ErCr4Al8 (I4/mmm): calculated and measured properties

### Lattice constant c
| source | value | notes |
|---|---|---|
| PBE | 5.05 Å | calculated |
| measured | 5.123 Å | CeMn4Al8 type |

### Lattice constant a
| source | value | notes |
|---|---|---|
| PBE | 8.909 Å | calculated |
| measured | 8.901 Å | CeMn4Al8 type |